## wurtzite AlN with 8.33% Mg and 8.33% Zr on the cation sublattice, (0001) film at 0% biaxial strain, one quasi-random Al40Mg4Zr4N48 cell, single domain
r²SCAN results
remark: the same calculation in r2SCAN+rVV10 missed its lab check
piezoelectric constant d33,f of a clamped film (along its normal): 6.11 pm/V

## a Ge vacancy near the interface of pseudomorphic Si0.75Ge0.25 on Si(001), 3.4 Å into the Si0.75Ge0.25 from interface 1, at a site bonded to 2 Ge + 2 Si
TASK results
remark: one site in one model; includes a wider rearrangement of the stack; the same calculation in HSE06 missed its lab check
effective correlation energy U (charge +1): -0.12 eV
effective correlation energy U (charge 0): 0.69 eV
effective correlation energy U (charge -1): 0.24 eV

## aqueous conversion of [Cu(N2H4)(H2O)2]⁺ (T-shaped, singlet, ligand bound by 1 amine N) to [Cu(N2H4)(H2O)]⁺ (linear, singlet, ligand bound by 1 amine N), balanced by liquid water; ligand, in any protonation state: hydrazine
PBE0-D3(BJ)/SMD//B3LYP-D4 with no outer waters results
remark: not checked against measurements
standard Gibbs energy change at 25 °C: -5.3 kJ/mol

## ZnEt2 adsorbed on fluorinated monoclinic HfO2(-111), with 18.3 F per nm², coverage 0.76 per nm², intact
ωB97M-V//r2SCAN+rVV10 results
remark: not checked against measurements; the surface is metastable, as it has a lower form; a bond of the surface opens
adsorption energy (negative if bound): -0.63 eV

## monolayer H-MoTe2 on a polar monolayer of α-In2Se3-type Ga2S3, 1×1 on 1×1 cells, the polar layer strained to fit, as the polar layer's dipole switches from away from H-MoTe2 to toward it
HSE06-D3(BJ) on r2SCAN+rVV10 geometries results
remark: not checked against measurements
change in energy: 1.95 meV/Å²
change in the electrostatic potential step (vacuum above minus below): 3.305 V

## free-standing (110) film of 14 cation layers cut from zinc blende (F-43m) ZnO, indexed on a 4.5 × 4.5 × 4.5 Å cell, bare
r2SCAN+rVV10 results
remark: this method missed its lab check
change from the bulk in the spacing between cation layers 7 and 8 (counted from the surface, mean of both faces): -0.2 %

## the gas-phase ion-pair formation e⁻ + tBuNH2 → NHtBu⁺ (rearranged) + H⁻ + e⁻, parent molecule: tert-butylamine
r2SCAN-D4//ωB97X-D3(BJ) results
remark: not checked against measurements
thermochemical threshold energy at 0 K: 8.40 eV

## NbI* + H* → Nb* + HI* on an Si-terminated NbSi2(10-12) slab
rev-vdW-DF2 results
remark: this method missed its lab check
activation barrier from the separately adsorbed reactants: 2.51 eV